DFT results

hexagonal Nb$_{2}$AlB$_{6}$ (P6/mmm, No. 191) was studied in r2SCAN, where its DOS at the Fermi level equals 0.23 per eV per atom.

Within r2SCAN, monoclinic Sc$_{2}$MnSn$_{2}$ (C2/m, No. 12) is found to have a DOS at the Fermi level of 0.43 per eV per atom.

Within r2SCAN, monoclinic Sr$_{4}$GaBi (C2/c, No. 15) is found to have a DOS at the Fermi level of 0.20 per eV per atom.

orthorhombic SrIn$_{2}$ (Imma, No. 74) was studied in r2SCAN, where its DOS at the Fermi level equals 0.28 per eV per atom.